DFT results

Compound; Space group; System; Method; Remark; Result
beta-Ga2O3; -; nitrogen-on-oxygen substitution paired with a lithium-on-gallium substitution, charge +1, spin 1, on the Ga site with 4 O at a mean 1.84 Å and the O site with 3 Ga at a mean 1.91 Å, about C1 symmetry, nucleus: Ga with 4 O at 1.83 to 1.85 Å, 3.99 Å from the atom with the most spin; DD-PBE0 on HSE06 geometries; -; "nuclear quadrupole coupling constant (NQCC) of gallium-69 16.8 MHz; ∫(ρ↑ − ρ↓) dV over the atom's Voronoi cell 0.002 electrons"
wurtzite GaN; P63mc; B on Ga's site next to Li on Ga's site, charge -1, spin 1/2, about C1 symmetry, nucleus: Ga with 4 N at 1.94 to 2.00 Å, 3.27 Å from the atom with the most spin; HSE06; the sign means little, as η is near 1; "nuclear quadrupole coupling constant (NQCC) of gallium-69 6.82 MHz; η_Q 0.90"